Within r2SCAN, an O atom (neighbours Ga at 1.85 Å (which has 3 O), Ga at 1.86 Å (4 O), Zn at 1.90 Å (4 O); 2.89 Å from the defect) at an O vacancy (charge +1; the missing O was bonded to 2 Ga and 1 Zn; nearest metals Ga at 1.6 Å, Zn at 2.0 Å, Ga at 2.5 Å, Zn at 2.9 Å and Ga at 3.1 Å) in amorphous Ga-Zn-O with Ga:Zn = 2:1 (remark: not checked against measurements; a learned potential made the glass; this form is never the stable one in HSE06) is found to have an isotropic component of the ¹⁷O hyperfine tensor of -43.3 MHz, a smallest-magnitude principal component of the oxygen-17 hyperfine interaction of -34.1 MHz, an intermediate-magnitude principal value of the ¹⁷O hyperfine tensor of -34.5 MHz and a ¹⁷O hyperfine principal value (largest in magnitude) of -61.4 MHz.